- Ti2P (space group Pnma): rev-vdW-DF2 density of states within about 0.4 eV of the Fermi level 0.799 states/eV per atom
- Ag6AlCo (space group P4/mmm, no. 123), ε_biax = +2.25% in the (001) plane: WC density of states within about 0.4 eV of the Fermi level 0.607 states/eV per atom, largest spin moment on one atom 1.730 μB